Computed values

Li₂PdO₂ [Immm]; SevenNet-l3i5 (machine-learned potential); formation energy per atom: -1.35 eV per atom
ordered In₀.₅Ga₀.₅AlO₃ [R3], neutral Ga antisite on the In site, supercell of 40 atoms; HSE06@PBE; calculated max. energy gap near EF: 4.852 eV; calculated energy gap between occupied and unoccupied states: 4.852 eV
ordered Mg₀.₆Zn₀.₄O [R3̄m], neutral vacant Zn site, supercell of 40 atoms; GGA-PBE; net spin magnetic moment per cell: 1.965 μB; highest spin moment of any atom: 0.192 μB
(112̄0) TiSiC₂ surface [R3m], t_film = 6.3 Å; HSE; calculated Eg (direct): 1.758 eV